OFR2 gives a freestanding sheet of As (space group P3̄m1, No. 164) (1 layer) an electron affinity of 3.69 eV.
HSE12s predicts that a neutral S vacancy (site 5 of 8) in a sheet of HfNbSn2S8 (36-atom cell) has a density of states within about 0.4 eV of the Fermi level of 0.191 states/eV per atom.
PBEsol predicts that a substitutional selenium impurity at the indium site (Se_In) in chalcopyrite CuInS₂ (space group I4̄2d, No. 122) (1 in 8) (remark: doubtful) has a net spin moment of the cell of 0.411 μB and a largest spin moment on one atom of 0.081 μB.
HSE06 gives Na2TlFeO4 (space group P2/m) a calculated widest gap near the Fermi level of 2.609 eV, a calculated gap between filled and empty levels of 2.609 eV and a largest spin moment on one atom of 4.192 μB.